Calculated properties

- orthorhombic CoCuGaSb (space group Pmc2<sub>1</sub>), (001) biaxial strain, ε<sub>∥</sub> = +2%, ε<sub>⊥</sub> = 0: PW91 electronic DOS in a window of about ±0.2 eV centered on the Fermi energy 0.372 states/eV per atom
- CuZr (space group Cmcm), +3% biaxial strain in the (100) plane, other dimensions held: rev-vdW-DF2 electronic DOS in a window of about ±0.2 eV centered on the Fermi energy 1.035 states/eV per atom, mean carrier speed at the Fermi energy 2.290 10⁵ m/s, total energy per atom referenced to zero strain 26.66 meV per atom, mean in-plane stress (negative in compression) 7.340 GPa
- cubic silver telluride (space group F-43m), at a pressure of 2 GPa: PBE (remark: doubtful: the average over energy may be far from the value at the Fermi level itself, and can even change the other way) electronic DOS in a window of about ±0.2 eV centered on the Fermi energy 0.113 states/eV per atom
- hcp Ru (space group P63/mmc), at 5 GPa: AM05 electronic DOS in a window of about ±0.2 eV centered on the Fermi energy 0.772 states/eV per atom, mean carrier speed at the Fermi energy 6.713 10⁵ m/s
- monoclinic GaVS<sub>2</sub>Se<sub>2</sub> (space group P2/m): PBEsol electronic DOS in a window of about ±0.2 eV centered on the Fermi energy 0.519 states/eV per atom, DOS spin polarization near E<sub>F</sub> 22.84 %, maximum local spin moment 0.581 μ_B
- PdTiMoSe<sub>6</sub>, sheet, under an in-plane biaxial strain of +2.4%: PBE electronic DOS in a window of about ±0.2 eV centered on the Fermi energy 0.273 states/eV per atom, total energy per atom referenced to zero strain 9.004 meV per atom, mean in-plane stress (σ<sub>xx</sub> + σ<sub>yy</sub>)/2 (negative in compression) 1.626 N/m
- tetragonal RuPdNiSi<sub>6</sub> (space group I4mm): PBEsol electronic DOS in a window of about ±0.2 eV centered on the Fermi energy 0.299 states/eV per atom
- monoclinic ordered PtSi<sub>0.25</sub>Ge<sub>0.75</sub> (space group Pm), under biaxial strain of +1% in the (100) plane: optB88-vdW electronic DOS in a window of about ±0.2 eV centered on the Fermi energy 0.297 states/eV per atom, total energy per atom referenced to zero strain 1.823 meV per atom, mean in-plane stress (negative in compression) 1.640 GPa
- rhombohedral RuNiGe<sub>4</sub> (space group R-3m), under biaxial strain of +1% in the (10-10) plane: r2SCAN electronic DOS in a window of about ±0.2 eV centered on the Fermi energy 0.445 states/eV per atom, total energy per atom referenced to zero strain 1.198 meV per atom, mean in-plane stress (negative in compression) 1.391 GPa
- orthorhombic Pb<sub>2</sub>CaFeO<sub>4</sub> (space group Pmmm): PBEsol electronic DOS in a window of about ±0.2 eV centered on the Fermi energy 0.267 states/eV per atom, DOS spin polarization near E<sub>F</sub> -53.83 %, maximum local spin moment 2.919 μ_B
- LiInOTe (space group Pmm2), +0.8% biaxial strain in the (001) plane: PBE electronic DOS in a window of about ±0.2 eV centered on the Fermi energy 0.225 states/eV per atom, mean carrier speed at the Fermi energy 4.433 10⁵ m/s
- rhombohedral Li<sub>3</sub>Ag<sub>3</sub>Sn<sub>2</sub> (space group R3m), uniaxial strain ∥ [1-100]: -1%: r2SCAN electronic DOS in a window of about ±0.2 eV centered on the Fermi energy 0.243 states/eV per atom, total energy per atom referenced to zero strain -0.348 meV per atom, uniaxial stress (+ tensile, − compressive) -0.114 GPa